DFT results

Ge(001)-(2×1):H surface, apart from the reacting sites, reaction SnH4(g) → SnH3* + H* (dissociative adsorption) at the two atoms of one dimer (bare Ge and bare Ge), 2.56 nm² cell by r²SCAN+rVV10 => d(Sn–Ge) at the TS (bond formed) 3.16 Å, d(H–Ge) at the TS (bond formed) 1.68 Å, transition-state interatomic distance of the Sn–H bond broken in the reaction 1.96 Å, ν_i(TS), lower bound 85 cm^-1